{"compound": "La4Cu3Ge2O6", "space_group": "C2/m", "method": "r2SCAN", "crystal density [g/cm^3]": 6.84, "formation energy with respect to competing phases [meV per atom]": 134, "cohesive energy [eV/atom]": 5.80, "N(EF) [per eV per atom]": 0.11}
{"compound": "orthorhombic perovskite BaPuO3", "method": "r2SCAN+rVV10", "crystal density [g/cm^3]": 8.57, "formation energy with respect to competing phases [meV per atom]": -25, "cohesive energy [eV/atom]": 6.28, "experiment": "BaPuO3 (perovskite type): density = 8.385 g/cm³ (X-ray cell volume)"}
{"compound": "PdSe2O5", "space_group": "C2/c, No. 15", "method": "r2SCAN+rVV10", "crystal density [g/cm^3]": 4.98, "formation energy with respect to competing phases [meV per atom]": -9, "cohesive energy [eV/atom]": 3.74}
{"compound": "Cs2CaSnI6", "space_group": "P2_1/c, No. 14", "method": "r2SCAN+rVV10", "crystal density [g/cm^3]": 4.36, "formation energy with respect to competing phases [meV per atom]": 20, "cohesive energy [eV/atom]": 3.04}
{"compound": "YPd4AgHg", "space_group": "Cmmm, No. 65", "method": "r2SCAN", "crystal density [g/cm^3]": 11.18, "formation energy with respect to competing phases [meV per atom]": 23, "cohesive energy [eV/atom]": 3.96, "N(EF) [per eV per atom]": 0.22}
{"compound": "Mg3Be12Al2N12", "space_group": "P-31m, No. 162", "method": "r2SCAN", "crystal density [g/cm^3]": 3.11, "formation energy with respect to competing phases [meV per atom]": 76, "cohesive energy [eV/atom]": 5.17}
{"compound": "Bi3SbS6", "space_group": "Pmc21", "method": "r2SCAN+rVV10", "crystal density [g/cm^3]": 6.26, "formation energy with respect to competing phases [meV per atom]": 3, "cohesive energy [eV/atom]": 3.31}
{"compound": "NaBiCu23As7S32", "space_group": "P-42m, No. 111", "method": "HSEsol", "crystal density [g/cm^3]": 4.61, "formation energy with respect to competing phases [meV per atom]": 26}
{"compound": "LiMnSb3O10", "space_group": "P4_2nm, No. 102", "method": "r2SCAN+U", "crystal density [g/cm^3]": 6.05, "formation energy with respect to competing phases [meV per atom]": 40}
{"compound": "Li2Al2W3TeO16", "space_group": "P2, No. 3", "method": "r2SCAN", "crystal density [g/cm^3]": 6.78, "formation energy with respect to competing phases [meV per atom]": 27, "cohesive energy [eV/atom]": 5.76}
{"compound": "SrIn2O4", "space_group": "Fd-3m, No. 227", "method": "r2SCAN", "crystal density [g/cm^3]": 5.96, "cohesive energy [eV/atom]": 4.75}
{"compound": "LaCu3Rh4O12", "space_group": "Im-3", "method": "r2SCAN", "crystal density [g/cm^3]": 7.50, "cohesive energy [eV/atom]": 4.84}